1. low-density a-InGaZnO4 model with ρ = 4.75 g·cm⁻³, O atom (bonded to 1 Ga and 2 Zn; 3.80 Å from the defect) at interstitial H (charge +1; as a hydroxyl; nearest metals In at 2.5 Å, In at 2.5 Å, Zn at 2.6 Å, In at 2.7 Å and In at 2.7 Å): r2SCAN (remark: not checked against measurements; a learned potential made the glass; without the cell's charged background, about 0.2 eV higher per unit of positive charge; with the core hole its sign may differ) initial-state oxygen 1s core-electron binding energy minus its mean value in the film without defects -0.02 eV, O 1s binding energy shift in the initial-state approximation, relative to the same atom without the defect 0.30 eV
2. non-crystalline In–Ga–Zn oxide with [In]:[Ga]:[Zn] = 1:3:2, O atom (bonded to 2 In and 2 Zn; 3.11 Å from the defect) at interstitial H (charge +1; as a hydroxyl; nearest metals Zn at 2.4 Å, Zn at 2.5 Å, In at 2.6 Å, Ga at 2.6 Å and In at 2.7 Å): r2SCAN (remark: not checked against measurements; a learned potential made the glass; without the cell's charged background, about 0.2 eV higher per unit of positive charge; with the core hole its sign may differ) initial-state oxygen 1s core-electron binding energy minus its mean value in the film without defects 0.20 eV, O 1s binding energy shift in the initial-state approximation, relative to the same atom without the defect 0.06 eV
3. amorphous In-Zn oxide (In:Zn = 1:3), O atom (bonded to 1 In and 3 Zn; 3.06 Å from the defect) at an O vacancy holding one H (charge +1; as H on metal; the missing O was bonded to 3 In and 1 Zn; nearest metals Zn at 2.0 Å, In at 2.1 Å, In at 2.2 Å, In at 2.7 Å and Zn at 2.8 Å): r2SCAN (remark: not checked against measurements; a learned potential made the glass; without the cell's charged background, about 0.2 eV higher per unit of positive charge; with the core hole its sign may differ) initial-state oxygen 1s core-electron binding energy minus its mean value in the film without defects -0.35 eV, O 1s binding energy shift in the initial-state approximation, relative to the same atom without the defect 0.01 eV
4. amorphous Ga2O3, O atom (bonded to 3 Ga; 2.45 Å from the defect) at interstitial H (charge -1; as H on metal; nearest metals Ga at 1.6 Å, Ga at 1.7 Å, Ga at 2.5 Å, Ga at 2.6 Å and Ga at 3.2 Å): r2SCAN (remark: not checked against measurements; a learned potential made the glass; usually not the lowest form at this charge; without the cell's charged background, about 0.2 eV higher per unit of positive charge; with the core hole its sign may differ) initial-state oxygen 1s core-electron binding energy minus its mean value in the film without defects 0.18 eV, O 1s binding energy shift in the initial-state approximation, relative to the same atom without the defect -0.35 eV
5. gallium zinc oxide (amorphous, 2 Ga per 1 Zn), O atom (bonded to 2 Ga and 1 Zn; 3.03 Å from the defect) at interstitial H (charge -1; as a hydroxyl; nearest metals Zn at 2.6 Å, Zn at 2.6 Å, Zn at 2.6 Å, Zn at 2.7 Å and Zn at 2.7 Å): r2SCAN (remark: not checked against measurements; a learned potential made the glass; metals trap two of the electrons, and in HSE06 such forms are almost never as stable as charge +1; includes a lasting rearrangement of the glass; without the cell's charged background, about 0.2 eV higher per unit of positive charge; with the core hole its sign may differ) initial-state oxygen 1s core-electron binding energy minus its mean value in the film without defects -0.52 eV, O 1s binding energy shift in the initial-state approximation, relative to the same atom without the defect -0.36 eV
6. indium zinc oxide (amorphous, 2 In per 1 Zn), O atom (bonded to 3 In and 1 Zn; 3.30 Å from the defect) at interstitial H (charge -1; as a hydroxyl; nearest metals In at 2.5 Å, Zn at 2.6 Å, In at 2.7 Å, In at 2.9 Å and In at 2.9 Å): r2SCAN (remark: not checked against measurements; a learned potential made the glass; it may ionize in a larger cell; metals trap two of the electrons, and in HSE06 such forms are almost never as stable as charge +1; includes a lasting rearrangement of the glass; without the cell's charged background, about 0.2 eV higher per unit of positive charge; with the core hole its sign may differ) initial-state oxygen 1s core-electron binding energy minus its mean value in the film without defects 0.26 eV, O 1s binding energy shift in the initial-state approximation, relative to the same atom without the defect 0.01 eV
7. amorphous Ga-Zn oxide (Ga:Zn = 1:2), O atom (bonded to 1 Ga and 2 Zn; 2.54 Å from the defect) at interstitial H (charge -1; as H on metal; nearest metals Zn at 1.7 Å, Zn at 1.7 Å, Zn at 2.6 Å, Ga at 2.6 Å and Zn at 3.4 Å): r2SCAN (remark: not checked against measurements; a learned potential made the glass; usually not the lowest form at this charge; without the cell's charged background, about 0.2 eV higher per unit of positive charge; with the core hole its sign may differ) initial-state oxygen 1s core-electron binding energy minus its mean value in the film without defects -0.12 eV, O 1s binding energy shift in the initial-state approximation, relative to the same atom without the defect -0.03 eV
8. non-crystalline In–Ga–Zn oxide with [In]:[Ga]:[Zn] = 1:1:2, O atom (bonded to 4 In; 3.84 Å from the defect) at interstitial H (charge +1; as a hydroxyl; nearest metals Ga at 2.4 Å, Zn at 2.6 Å, Zn at 2.8 Å, Ga at 2.8 Å and In at 3.0 Å): r2SCAN (remark: not checked against measurements; a learned potential made the glass; without the cell's charged background, about 0.2 eV higher per unit of positive charge; with the core hole its sign may differ) initial-state oxygen 1s core-electron binding energy minus its mean value in the film without defects -0.25 eV, O 1s binding energy shift in the initial-state approximation, relative to the same atom without the defect 0.07 eV
9. indium zinc oxide (amorphous, 1 In per 1 Zn), O atom (neighbours Zn at 1.94 Å (which has 4 O), In at 2.08 Å (6 O), In at 2.17 Å (6 O), In at 2.18 Å (5 O); 2.93 Å from the defect) at an O vacancy holding two H (charge 0; as two H on metals; the missing O was bonded to 4 In; nearest metals In at 2.1 Å, In at 2.1 Å, In at 2.3 Å, In at 2.5 Å and In at 3.5 Å): r2SCAN (remark: not checked against measurements; a learned potential made the glass; includes a lasting rearrangement of the glass; with the core hole its sign may differ) initial-state oxygen 1s core-electron binding energy minus its mean value in the film without defects 0.30 eV, O 1s binding energy shift in the initial-state approximation, relative to the same atom without the defect 0.53 eV
10. indium zinc oxide (amorphous, 5 In per 1 Zn), O atom (bonded to 3 In; 3.55 Å from the defect) at an O vacancy holding two H (charge +2; as one H on metal and a hydroxyl; the missing O was bonded to 4 In and 1 Zn; nearest metals Zn at 2.0 Å, In at 2.3 Å, In at 2.6 Å, In at 2.7 Å and In at 2.8 Å): r2SCAN (remark: not checked against measurements; a learned potential made the glass; without the cell's charged background, about 0.2 eV higher per unit of positive charge; with the core hole its sign may differ) initial-state oxygen 1s core-electron binding energy minus its mean value in the film without defects -0.04 eV, O 1s binding energy shift in the initial-state approximation, relative to the same atom without the defect 0.03 eV
11. non-crystalline In–Ga–Zn oxide with [In]:[Ga]:[Zn] = 3:1:2, O atom (bonded to 1 In and 3 Zn; 3.06 Å from the defect) at an O vacancy (charge 0; the missing O was bonded to 2 In, 1 Ga and 1 Zn; nearest metals Ga at 1.5 Å, In at 1.9 Å, Zn at 2.0 Å, In at 2.6 Å and Ga at 3.0 Å): r2SCAN (remark: not checked against measurements; a learned potential made the glass; with the core hole its sign may differ) initial-state oxygen 1s core-electron binding energy minus its mean value in the film without defects -0.27 eV, O 1s binding energy shift in the initial-state approximation, relative to the same atom without the defect -0.04 eV
12. non-crystalline In–Ga–Zn oxide with [In]:[Ga]:[Zn] = 5:1:6, O atom (neighbours Zn at 1.96 Å (which has 5 O), Zn at 2.05 Å (4 O), In at 2.16 Å (6 O), In at 2.24 Å (5 O)), defect-free, quenched sample 1: r2SCAN (remark: not checked against measurements; a learned potential made the glass) initial-state oxygen 1s core-electron binding energy minus its mean value in the film without defects -0.12 eV
13. amorphous In-Ga-Zn oxide (In:Ga:Zn = 1:4:1), O atom (bonded to 2 In and 1 Ga; 2.69 Å from the defect) at an O vacancy (charge 0; the missing O was bonded to 1 In and 2 Ga; nearest metals Ga at 1.3 Å, Ga at 1.6 Å, In at 2.2 Å, In at 3.4 Å and Ga at 3.4 Å): r2SCAN (remark: not checked against measurements; a learned potential made the glass; with the core hole its sign may differ) initial-state oxygen 1s core-electron binding energy minus its mean value in the film without defects -0.23 eV, O 1s binding energy shift in the initial-state approximation, relative to the same atom without the defect 0.09 eV
14. non-crystalline In–Ga–Zn oxide with [In]:[Ga]:[Zn] = 2:2:1, O atom (neighbours Zn at 1.91 Å (which has 4 O), Zn at 1.98 Å (3 O), In at 2.11 Å (6 O)), defect-free, quenched sample 3: r2SCAN (remark: not checked against measurements; a learned potential made the glass) initial-state oxygen 1s core-electron binding energy minus its mean value in the film without defects -0.62 eV
15. non-crystalline In–Ga–Zn oxide with [In]:[Ga]:[Zn] = 1:3:6, O atom (neighbours Zn at 1.93 Å (which has 4 O), Zn at 1.97 Å (4 O), Zn at 1.98 Å (3 O), Zn at 2.01 Å (3 O); 1.94 Å from the defect) at an O vacancy holding one H (charge -1; as H on metal; the missing O was bonded to 1 Ga and 3 Zn; nearest metals Zn at 1.4 Å, Zn at 1.4 Å, Zn at 1.6 Å, Zn at 3.4 Å and Zn at 3.4 Å): r2SCAN (remark: not checked against measurements; a learned potential made the glass; metals trap two of the electrons, and in HSE06 such forms are almost never as stable as charge +1; without the cell's charged background, about 0.2 eV higher per unit of positive charge; with the core hole its sign may differ) initial-state oxygen 1s core-electron binding energy minus its mean value in the film without defects -0.80 eV, O 1s binding energy shift in the initial-state approximation, relative to the same atom without the defect -0.90 eV
16. non-crystalline In–Ga–Zn oxide with [In]:[Ga]:[Zn] = 4:2:3, O atom (bonded to 4 In; 3.99 Å from the defect) at an O vacancy holding one H (charge -1; as H on metal; the missing O was bonded to 2 In and 1 Ga; nearest metals In at 1.9 Å, In at 2.1 Å, Ga at 2.9 Å, In at 3.1 Å and Ga at 3.2 Å): r2SCAN (remark: not checked against measurements; a learned potential made the glass; it may ionize in a larger cell; metals trap two of the electrons, and in HSE06 such forms are almost never as stable as charge +1; includes a lasting rearrangement of the glass; without the cell's charged background, about 0.2 eV higher per unit of positive charge; with the core hole its sign may differ) initial-state oxygen 1s core-electron binding energy minus its mean value in the film without defects 0.26 eV, O 1s binding energy shift in the initial-state approximation, relative to the same atom without the defect 0.09 eV
17. non-crystalline In–Ga–Zn oxide with [In]:[Ga]:[Zn] = 2:1:1, O atom (bonded to 3 In and 1 Zn; to 3 In without the defect; 3.58 Å from the defect) at an O vacancy (charge 0; the missing O was bonded to 3 In and 1 Ga; nearest metals In at 1.5 Å, In at 1.9 Å, Ga at 2.4 Å, In at 2.8 Å and Zn at 3.2 Å): r2SCAN (remark: not checked against measurements; a learned potential made the glass; includes a lasting rearrangement of the glass; with the core hole its sign may differ) initial-state oxygen 1s core-electron binding energy minus its mean value in the film without defects 0.16 eV, O 1s binding energy shift in the initial-state approximation, relative to the same atom without the defect 0.52 eV
18. non-crystalline In–Ga–Zn oxide with [In]:[Ga]:[Zn] = 10:1:1, O atom (bonded to 4 In; 2.82 Å from the defect) at interstitial H (charge +1; as a hydroxyl; nearest metals In at 2.5 Å, In at 2.6 Å, In at 2.8 Å, In at 2.9 Å and In at 2.9 Å): r2SCAN (remark: not checked against measurements; a learned potential made the glass; the structure isn't a minimum in HSE06; includes a lasting rearrangement of the glass; without the cell's charged background, about 0.2 eV higher per unit of positive charge; with the core hole its sign may differ) initial-state oxygen 1s core-electron binding energy minus its mean value in the film without defects -0.21 eV, O 1s binding energy shift in the initial-state approximation, relative to the same atom without the defect -0.23 eV
19. indium gallium oxide (amorphous, 2 In per 1 Ga), O atom (bonded to 3 In; 2.57 Å from the defect) at interstitial H (charge -1; as a hydroxyl; nearest metals Ga at 2.4 Å, In at 2.5 Å, Ga at 2.6 Å, In at 2.6 Å and In at 2.7 Å): r2SCAN (remark: not checked against measurements; a learned potential made the glass; metals trap two of the electrons, and in HSE06 such forms are almost never as stable as charge +1; without the cell's charged background, about 0.2 eV higher per unit of positive charge; with the core hole its sign may differ) initial-state oxygen 1s core-electron binding energy minus its mean value in the film without defects -0.51 eV, O 1s binding energy shift in the initial-state approximation, relative to the same atom without the defect 0.06 eV
20. indium gallium oxide (amorphous, 3 In per 1 Ga), O atom (bonded to 1 In and 2 Ga; 3.61 Å from the defect) at interstitial H (charge +1; as a hydroxyl; nearest metals In at 2.5 Å, In at 2.7 Å, In at 2.7 Å, In at 2.9 Å and In at 3.0 Å): r2SCAN (remark: not checked against measurements; a learned potential made the glass; includes a lasting rearrangement of the glass; without the cell's charged background, about 0.2 eV higher per unit of positive charge; with the core hole its sign may differ) initial-state oxygen 1s core-electron binding energy minus its mean value in the film without defects -0.47 eV, O 1s binding energy shift in the initial-state approximation, relative to the same atom without the defect 0.18 eV
21. indium zinc oxide (amorphous, 1 In per 5 Zn), O atom (bonded to 3 Zn; 3.93 Å from the defect) at interstitial H (charge -1; as H on metal; nearest metals Zn at 1.7 Å, Zn at 1.7 Å, In at 2.7 Å, In at 3.0 Å and Zn at 3.0 Å): r2SCAN (remark: not checked against measurements; a learned potential made the glass; usually not the lowest form at this charge; without the cell's charged background, about 0.2 eV higher per unit of positive charge; with the core hole its sign may differ) initial-state oxygen 1s core-electron binding energy minus its mean value in the film without defects -0.81 eV, O 1s binding energy shift in the initial-state approximation, relative to the same atom without the defect -0.07 eV
22. In2O3 in the amorphous phase, O atom (of a hydroxyl; neighbours In at 2.17 Å (which has 5 O), In at 2.19 Å (5 O), In at 2.61 Å (6 O); H at 0.971 Å; 0.97 Å from the defect) at an O vacancy holding two H (charge +2; as one H on metal and a hydroxyl; the missing O was bonded to 4 In; nearest metals In at 1.9 Å, In at 2.2 Å, In at 2.3 Å, In at 2.5 Å and In at 3.7 Å): r2SCAN (remark: not checked against measurements; a learned potential made the glass; without the cell's charged background, about 0.2 eV higher per unit of positive charge; with the core hole its sign may differ) initial-state oxygen 1s core-electron binding energy minus its mean value in the film without defects 1.59 eV, O 1s binding energy shift in the initial-state approximation, relative to the same atom without the defect 1.85 eV